{"compound": "ordered Cs1.5Rb0.5PdTe1.5Se0.5", "space_group": "#1", "method": "LDA", "remark": "doubtful: it includes the strain energy of another functional's geometry", "energy of mixing from Cs3RbPd2Te4 and Cs3RbPd2Se4 in the C2 structure [meV/atom]": 7.611}